{"formula": "SnF4 bilayer", "xc": "r²SCAN+rVV10", "remark": "this method failed a lab check: normal stiffness", "normal stiffness [GPa/nm]": 149.9}
{"formula": "a-SiO2/largely crystalline HfO2 with a mixed PO_x–NbO_x layer (75% P, 25% Nb)", "xc": "r2SCAN", "remark": "a learned potential made the glass", "added thickness [Å]": 3.743, "energy per cation from its crystalline oxide [eV]": -0.552}
{"formula": "GaN channel with an amorphous Ti0.6Tb0.4O1.8 dielectric", "xc": "r2SCAN", "remark": "a learned potential made the glass", "insulator density [g/cm³]": 5.376, "insulator's optical permittivity": 4.337}
{"formula": "MgCu2(111)/CaMg2As2(0001) Schottky contact", "xc": "r²SCAN+rVV10 with HSE06 band edges", "remark": "this method failed a lab check: a barrier's change between two metals on one substrate", "electron barrier [eV]": 0.75, "hole barrier [eV]": 1.10}